Relaxed structures from a DFT study of interstitial H at the Ga core of the 30° Shockley partial in GaP (F-43m)

They can include metastable forms and reference structures, such as a clean host or a free molecule. Learned potentials proposed many of the starting structures, and made any amorphous part.

The defect in the dipole's cell (Ga288HP288, charge +2, net moment 1 μB), relaxed in r2SCAN:
577
Lattice="20.6184 -18.908 0.9328 19.5518 18.908 -0.8187 0 0 15.4207" pbc="T T T"
P 12.015 9.039 -0.342
Ga 27.619 9.831 -0.273
P 16.533 5.895 -0.174
Ga 25.431 6.682 -0.191
P 18.738 9.033 -0.157
P 25.409 9.034 -0.198
Ga 14.259 9.818 -0.226
Ga 20.964 9.816 -0.15
P 14.284 12.189 -0.205
P 21.067 2.742 -0.062
Ga 16.597 3.538 -0.108
Ga 23.276 3.535 -0.084
P 23.22 5.89 -0.141
Ga 18.762 6.674 -0.142
P 20.967 12.175 -0.12
Ga 16.527 12.967 -0.131
Ga 23.188 12.96 -0.145
P 16.587 15.333 -0.051
P 23.21 15.318 -0.075
Ga 18.832 16.133 -0.025
P 12.472 -0.443 0.142
Ga 14.628 0.395 0.055
Ga 21.18 0.386 0.053
Ga 25.82 -2.759 0.24
Ga 12.494 -2.808 0.277
P 28.166 -6.681 0.393
P 30.423 -3.47 0.396
Ga 10.316 -6.056 0.45
Ga 30.405 -5.866 0.485
P 10.346 -3.743 0.456
P 8.07 -6.738 0.571
Ga 5.863 -2.791 0.687
Ga 32.691 -2.748 0.804
P 5.905 -0.414 0.821
Ga 3.757 0.423 0.925
P 39.621 -0.405 1.052
Ga 37.418 0.403 1.107
P 32.906 -0.383 1.173
P 4.059 2.771 1.153
Ga 6.33 3.539 1.219
P 6.385 5.901 1.319
Ga 33.189 3.633 1.419
P 33.206 5.97 1.468
Ga 8.639 6.653 1.502
P 9.213 -0.603 1.615
P 10.986 2.694 1.625
P 30.961 2.934 1.584
Ga 28.754 6.734 1.62
P 28.745 9.076 1.635
Ga 10.893 9.845 1.562
Ga 13.213 3.527 1.734
P 13.162 5.889 1.66
P 26.557 5.909 1.729
Ga 15.399 6.674 1.738
P 15.385 9.038 1.714
Ga 24.296 9.815 1.738
Ga 30.918 0.64 1.803
P 17.724 2.746 1.844
P 24.401 2.747 1.847
Ga 26.596 3.555 1.783
P 19.883 5.889 1.794
Ga 22.103 6.674 1.787
P 22.077 9.031 1.774
Ga 17.62 9.818 1.767
P 17.635 12.182 1.797
P 24.293 12.17 1.765
Ga 19.867 12.968 1.817
P 28.874 -0.411 1.885
Ga 19.945 3.531 1.855
P 19.916 15.331 1.895
Ga 22.144 16.13 1.879
P 15.653 -0.4 2.036
P 22.324 -0.406 1.985
Ga 11.305 0.372 1.995
Ga 17.864 0.392 1.996
Ga 24.529 0.391 1.957
P 18.007 -16.139 2.112
Ga 20.238 -15.341 2.083
P 20.235 -3.544 2.111
Ga 15.779 -2.758 2.134
Ga 22.456 -2.763 2.117
P 20.297 -12.982 2.161
Ga 15.875 -12.169 2.215
Ga 22.531 -12.198 2.174
P 15.871 -9.818 2.242
P 22.551 -9.836 2.203
Ga 24.787 -9.059 2.248
Ga 18.094 -9.039 2.201
P 18.069 -6.683 2.187
P 24.778 -6.693 2.223
Ga 20.293 -5.902 2.174
P 13.574 -3.56 2.222
P 26.972 -3.544 2.207
Ga 29.205 -2.745 2.249
Ga 13.614 -5.918 2.262
Ga 27.014 -5.912 2.294
Ga 9.19 -2.89 2.307
P 29.279 -9.872 2.395
Ga 11.419 -9.068 2.37
P 11.405 -6.722 2.398
P 31.532 -6.677 2.447
Ga 6.956 -5.96 2.511
Ga 33.784 -5.925 2.647
P 6.974 -3.609 2.561
Ga 7.213 0.389 2.629
P 33.835 -3.553 2.724
Ga 36.101 -2.779 2.816
P 2.726 -0.409 2.855
Ga 0.53 0.405 2.906
P 36.301 -0.411 3.018
Ga 34.121 0.405 3.113
P 7.499 2.707 3.134
P 34.244 2.778 3.315
Ga 32.101 6.731 3.42
H 30.97 0.631 3.483
Ga 9.78 3.44 3.479
P 9.774 5.83 3.46
P 29.868 6.002 3.54
P 12.015 9.037 3.514
Ga 29.869 3.678 3.551
Ga 12.012 6.656 3.563
Ga 14.257 9.819 3.63
Ga 27.63 9.838 3.578
P 14.35 2.74 3.704
P 27.719 2.765 3.705
P 16.527 5.888 3.682
P 23.227 5.892 3.713
Ga 18.758 6.672 3.714
Ga 25.439 6.688 3.662
P 18.739 9.033 3.697
P 25.416 9.042 3.655
Ga 20.966 9.819 3.704
P 14.278 12.19 3.653
P 20.978 12.181 3.734
Ga 16.521 12.966 3.727
Ga 23.203 12.97 3.708
Ga 27.814 0.402 3.837
P 21.075 2.744 3.792
Ga 16.586 3.528 3.75
Ga 23.283 3.536 3.769
P 16.574 15.331 3.81
P 23.254 15.335 3.776
Ga 18.816 16.129 3.834
P 19.008 -0.402 3.917
P 25.63 -0.407 3.915
Ga 14.475 0.39 3.933
Ga 21.213 0.389 3.903
P 21.332 -16.138 4.004
Ga 23.574 -15.341 4.019
Ga 19.116 -2.759 4.03
P 12.232 -0.419 4.039
Ga 16.915 -15.335 4.057
P 16.965 -12.975 4.128
P 23.641 -12.982 4.104
Ga 19.192 -12.189 4.096
P 19.202 -9.829 4.126
Ga 21.431 -9.048 4.127
P 21.413 -6.687 4.11
Ga 16.956 -5.904 4.117
Ga 23.644 -5.912 4.136
P 16.904 -3.547 4.058
P 23.591 -3.55 4.066
Ga 12.441 -2.771 4.137
Ga 25.817 -2.763 4.102
Ga 25.885 -12.205 4.17
P 25.915 -9.837 4.189
Ga 14.763 -9.045 4.182
P 14.74 -6.694 4.174
P 28.17 -6.676 4.248
P 12.547 -9.84 4.264
Ga 28.159 -9.058 4.296
Ga 10.26 -5.899 4.314
Ga 30.41 -5.857 4.339
P 10.222 -3.51 4.326
P 30.436 -3.457 4.251
P 8.062 -6.719 4.426
Ga 5.934 -2.79 4.535
P 6.182 -0.423 4.63
Ga 32.723 -2.764 4.66
Ga 3.936 0.396 4.746
P 39.574 -0.408 4.92
Ga 37.382 0.406 4.981
P 4.089 2.758 4.997
P 33.063 -0.423 5.066
Ga 6.348 3.528 5.058
Ga 31.019 0.634 5.158
P 6.394 5.895 5.163
Ga 33.212 3.64 5.276
P 33.214 5.976 5.331
Ga 8.644 6.654 5.349
Ga 10.893 9.848 5.415
P 10.943 2.67 5.505
P 30.998 2.923 5.459
P 13.15 5.872 5.519
Ga 28.753 6.738 5.488
P 28.745 9.079 5.493
Ga 13.193 3.503 5.599
Ga 26.595 3.555 5.626
P 19.884 5.889 5.647
P 26.556 5.909 5.584
Ga 15.391 6.664 5.593
Ga 22.104 6.673 5.638
P 15.381 9.03 5.568
P 22.076 9.029 5.627
Ga 17.618 9.814 5.62
Ga 24.294 9.811 5.592
P 17.637 12.178 5.649
P 24.287 12.165 5.624
P 17.728 2.746 5.694
P 24.4 2.747 5.704
Ga 19.948 3.532 5.706
Ga 19.869 12.967 5.668
P 19.922 15.33 5.74
Ga 22.15 16.135 5.72
P 15.673 -0.405 5.832
P 29.018 -0.372 5.783
Ga 17.876 0.392 5.816
Ga 24.52 0.391 5.83
Ga 20.231 -15.337 5.94
P 22.318 -0.405 5.853
P 17.999 -16.137 5.97
P 20.294 -12.978 6.017
Ga 22.527 -12.19 6.03
P 18.069 -6.681 6.048
Ga 20.293 -5.902 6.032
P 13.577 -3.565 6.043
P 20.235 -3.543 5.972
Ga 15.781 -2.762 5.973
Ga 22.456 -2.763 5.975
Ga 11.176 0.363 6.044
Ga 15.882 -12.165 6.072
P 15.873 -9.815 6.103
P 22.551 -9.829 6.058
Ga 24.789 -9.052 6.105
Ga 18.096 -9.037 6.06
P 24.785 -6.686 6.079
Ga 13.618 -5.922 6.101
Ga 27.022 -5.902 6.149
P 26.991 -3.53 6.062
Ga 29.23 -2.726 6.112
P 29.28 -9.872 6.247
Ga 11.419 -9.071 6.191
P 11.408 -6.727 6.189
P 31.531 -6.675 6.304
Ga 6.949 -5.97 6.377
Ga 9.157 -2.887 6.375
Ga 33.783 -5.927 6.511
P 6.949 -3.625 6.454
P 33.831 -3.557 6.6
P 2.758 -0.401 6.646
Ga 36.096 -2.776 6.683
Ga 0.557 0.406 6.716
Ga 7.081 0.407 6.682
P 36.289 -0.409 6.912
Ga 34.112 0.439 7.017
P 7.461 2.735 7.01
P 9.155 -0.596 7.06
P 34.252 2.797 7.183
Ga 9.756 3.46 7.347
P 9.765 5.843 7.318
Ga 32.096 6.748 7.277
Ga 29.87 3.635 7.408
P 29.876 5.976 7.396
Ga 12.009 6.659 7.418
P 12.015 9.038 7.368
Ga 27.619 9.831 7.433
P 16.532 5.895 7.536
Ga 25.432 6.681 7.517
P 25.409 9.033 7.51
Ga 14.26 9.814 7.485
P 14.286 12.183 7.507
P 14.373 2.74 7.556
P 21.068 2.742 7.647
P 27.707 2.783 7.562
Ga 16.596 3.539 7.601
Ga 23.278 3.535 7.624
P 23.22 5.89 7.568
Ga 18.762 6.675 7.567
P 18.738 9.033 7.552
Ga 20.964 9.816 7.559
P 20.967 12.176 7.59
Ga 16.529 12.963 7.58
Ga 23.188 12.96 7.564
P 23.21 15.319 7.634
Ga 27.865 0.44 7.683
P 16.592 15.328 7.66
Ga 18.836 16.131 7.687
P 18.97 -0.399 7.776
P 25.673 -0.399 7.761
Ga 14.627 0.396 7.764
Ga 21.183 0.386 7.76
P 21.341 -16.138 7.85
Ga 16.925 -15.33 7.92
Ga 23.583 -15.344 7.862
P 16.887 -3.541 7.915
P 23.599 -3.544 7.92
Ga 19.103 -2.756 7.885
P 12.471 -0.443 7.851
P 16.969 -12.972 7.986
P 23.645 -12.984 7.951
Ga 19.195 -12.187 7.955
Ga 25.891 -12.214 8.018
P 19.206 -9.828 7.982
P 25.917 -9.844 8.042
Ga 14.753 -9.038 8.038
Ga 21.435 -9.046 7.983
P 14.726 -6.684 8.032
P 21.419 -6.685 7.965
Ga 16.946 -5.899 7.973
Ga 23.649 -5.907 7.991
Ga 12.494 -2.808 7.987
Ga 25.827 -2.758 7.954
P 12.529 -9.812 8.121
P 28.167 -6.679 8.104
P 30.426 -3.465 8.115
Ga 28.159 -9.063 8.15
Ga 10.315 -6.056 8.159
Ga 30.406 -5.863 8.198
P 10.346 -3.743 8.166
P 8.07 -6.738 8.279
Ga 5.862 -2.79 8.396
Ga 32.696 -2.742 8.519
P 5.905 -0.414 8.531
Ga 3.757 0.423 8.634
P 39.641 -0.408 8.766
Ga 37.447 0.403 8.823
P 32.909 -0.377 8.896
P 4.059 2.771 8.863
Ga 6.33 3.539 8.928
P 6.385 5.901 9.03
Ga 33.197 3.635 9.139
P 33.209 5.972 9.182
Ga 8.639 6.653 9.212
P 9.212 -0.603 9.325
P 10.985 2.694 9.335
P 30.975 2.92 9.338
Ga 28.749 6.747 9.329
P 28.742 9.085 9.344
Ga 10.894 9.843 9.271
Ga 13.213 3.526 9.444
P 13.161 5.888 9.37
P 26.554 5.913 9.439
Ga 15.399 6.673 9.449
P 15.385 9.036 9.425
Ga 24.296 9.816 9.446
Ga 26.591 3.559 9.495
P 19.882 5.889 9.503
Ga 22.102 6.674 9.495
P 22.077 9.031 9.483
Ga 17.621 9.817 9.478
P 17.637 12.18 9.509
P 24.293 12.171 9.474
Ga 19.868 12.967 9.528
P 17.723 2.746 9.552
P 24.397 2.749 9.557
Ga 19.943 3.532 9.562
P 19.918 15.329 9.607
Ga 22.146 16.129 9.591
P 15.652 -0.4 9.744
P 22.322 -0.405 9.693
P 28.923 -0.396 9.667
Ga 11.304 0.371 9.705
Ga 17.862 0.392 9.703
Ga 24.525 0.393 9.665
Ga 30.977 0.642 9.728
P 18.018 -16.139 9.824
Ga 20.245 -15.34 9.794
P 20.235 -3.543 9.821
Ga 15.779 -2.757 9.844
Ga 22.456 -2.762 9.826
P 20.301 -12.98 9.872
Ga 15.878 -12.167 9.927
Ga 22.534 -12.196 9.884
P 22.552 -9.834 9.913
Ga 18.095 -9.038 9.912
P 18.07 -6.682 9.898
P 24.781 -6.691 9.934
Ga 20.293 -5.901 9.884
P 13.574 -3.559 9.932
P 26.978 -3.539 9.921
P 15.872 -9.817 9.953
Ga 24.788 -9.057 9.958
Ga 13.614 -5.917 9.972
Ga 27.016 -5.909 10.006
Ga 9.189 -2.889 10.017
Ga 29.214 -2.744 9.976
P 29.279 -9.872 10.105
Ga 11.418 -9.065 10.08
P 11.405 -6.719 10.108
P 31.533 -6.679 10.158
Ga 6.955 -5.959 10.22
P 6.973 -3.609 10.27
Ga 7.212 0.389 10.339
Ga 33.786 -5.929 10.357
P 33.839 -3.559 10.433
Ga 36.107 -2.784 10.527
P 2.732 -0.41 10.568
Ga 0.539 0.405 10.622
P 36.328 -0.419 10.727
Ga 34.156 0.4 10.8
P 7.499 2.707 10.844
P 34.262 2.773 11.024
Ga 32.1 6.737 11.13
Ga 9.78 3.439 11.189
P 9.774 5.83 11.171
P 12.015 9.035 11.224
Ga 29.853 3.71 11.26
P 29.861 6.026 11.251
Ga 12.013 6.654 11.273
Ga 14.257 9.817 11.341
Ga 27.626 9.845 11.288
P 14.35 2.74 11.414
P 27.709 2.774 11.418
P 16.527 5.888 11.393
P 23.224 5.895 11.422
Ga 18.758 6.672 11.424
Ga 25.434 6.693 11.37
P 18.739 9.032 11.408
P 25.413 9.046 11.365
Ga 20.967 9.818 11.415
P 14.279 12.189 11.363
P 20.979 12.181 11.445
Ga 16.523 12.964 11.438
Ga 23.203 12.97 11.419
P 21.07 2.745 11.5
Ga 16.586 3.528 11.461
Ga 23.277 3.538 11.477
P 16.576 15.328 11.522
P 23.255 15.334 11.488
Ga 18.818 16.128 11.546
P 19.002 -0.402 11.624
P 25.61 -0.408 11.626
Ga 14.476 0.391 11.643
Ga 21.204 0.389 11.608
Ga 27.784 0.409 11.57
P 21.336 -16.138 11.716
Ga 23.577 -15.341 11.73
Ga 19.115 -2.759 11.739
P 12.232 -0.418 11.749
Ga 16.927 -15.333 11.767
P 16.968 -12.974 11.839
P 23.642 -12.982 11.815
Ga 19.194 -12.188 11.807
P 19.203 -9.828 11.837
Ga 21.432 -9.048 11.837
P 21.413 -6.687 11.82
Ga 16.956 -5.903 11.827
Ga 23.644 -5.912 11.847
P 23.589 -3.55 11.776
P 16.902 -3.547 11.768
Ga 12.441 -2.77 11.847
Ga 25.815 -2.763 11.812
Ga 25.885 -12.205 11.88
P 25.915 -9.838 11.899
Ga 14.763 -9.043 11.892
P 14.74 -6.692 11.884
P 12.547 -9.835 11.975
Ga 28.158 -9.06 12.006
P 28.168 -6.678 11.959
Ga 10.26 -5.896 12.024
P 10.222 -3.508 12.036
P 30.435 -3.469 11.964
P 8.06 -6.714 12.136
Ga 30.409 -5.866 12.051
Ga 5.935 -2.791 12.246
P 6.184 -0.424 12.342
Ga 32.716 -2.766 12.356
Ga 3.938 0.396 12.459
P 39.577 -0.41 12.633
Ga 30.965 0.639 12.649
P 33.015 -0.411 12.708
Ga 37.387 0.405 12.693
P 4.09 2.758 12.71
Ga 6.348 3.527 12.77
P 6.394 5.894 12.874
Ga 33.203 3.633 12.97
P 33.21 5.97 13.037
P 30.987 2.904 13.133
Ga 8.644 6.653 13.06
Ga 10.894 9.845 13.126
P 10.943 2.67 13.216
P 13.15 5.872 13.23
Ga 28.743 6.753 13.196
P 28.74 9.089 13.203
Ga 13.193 3.503 13.309
Ga 26.581 3.564 13.334
P 26.549 5.917 13.293
Ga 15.392 6.664 13.304
Ga 22.103 6.673 13.35
P 15.382 9.03 13.279
P 22.076 9.029 13.339
Ga 17.619 9.813 13.332
Ga 24.294 9.812 13.304
P 24.288 12.165 13.336
P 17.728 2.746 13.405
P 24.389 2.749 13.412
Ga 19.947 3.532 13.417
P 19.884 5.888 13.358
P 17.637 12.177 13.361
Ga 19.869 12.967 13.379
Ga 22.151 16.135 13.431
P 15.673 -0.405 13.542
P 29.021 -0.366 13.475
Ga 17.876 0.392 13.527
Ga 24.492 0.393 13.533
P 19.922 15.33 13.452
P 22.299 -0.408 13.559
P 18.004 -16.138 13.681
Ga 20.235 -15.338 13.653
P 20.295 -12.979 13.728
Ga 22.528 -12.19 13.741
Ga 20.291 -5.904 13.742
P 20.231 -3.546 13.682
Ga 15.781 -2.762 13.684
Ga 22.451 -2.764 13.684
Ga 15.878 -12.168 13.781
P 15.871 -9.818 13.812
P 22.551 -9.829 13.768
Ga 24.789 -9.053 13.815
Ga 18.094 -9.039 13.77
P 18.067 -6.683 13.758
P 24.784 -6.686 13.789
Ga 13.618 -5.921 13.812
P 13.577 -3.565 13.754
P 26.989 -3.529 13.771
Ga 29.226 -2.72 13.815
Ga 11.177 0.363 13.755
Ga 11.418 -9.069 13.901
P 11.408 -6.725 13.899
Ga 27.021 -5.902 13.86
P 29.28 -9.873 13.957
P 31.531 -6.679 14.014
Ga 6.949 -5.97 14.09
Ga 9.158 -2.887 14.086
Ga 33.781 -5.923 14.217
P 6.95 -3.625 14.166
P 33.827 -3.55 14.301
Ga 36.091 -2.775 14.389
P 2.757 -0.402 14.359
Ga 0.554 0.405 14.431
Ga 7.082 0.407 14.394
P 36.256 -0.405 14.605
Ga 34.067 0.443 14.695
P 7.462 2.735 14.721
P 9.156 -0.596 14.772
P 34.241 2.796 14.882
P 9.766 5.843 15.029
Ga 32.093 6.745 14.982
Ga 9.757 3.46 15.058
Ga 29.855 3.637 15.085
P 29.871 5.977 15.092
Ga 12.009 6.659 15.129
P 14.373 2.74 15.267
P 27.695 2.783 15.259
Ga 27.822 0.435 15.355
P 18.968 -0.4 15.488
P 25.641 -0.403 15.453
P 21.34 -16.139 15.563
Ga 16.919 -15.333 15.626
Ga 23.583 -15.345 15.574
P 16.886 -3.542 15.626
P 23.594 -3.548 15.629
Ga 19.102 -2.757 15.596
P 16.965 -12.975 15.695
P 23.644 -12.984 15.662
Ga 19.192 -12.189 15.664
Ga 25.89 -12.215 15.729
P 19.204 -9.83 15.692
Ga 14.752 -9.04 15.748
Ga 21.433 -9.048 15.694
P 14.725 -6.686 15.742
P 21.416 -6.688 15.676
Ga 16.945 -5.9 15.683
Ga 23.646 -5.91 15.701
P 12.528 -9.814 15.829
P 25.916 -9.844 15.752
Ga 28.158 -9.064 15.86
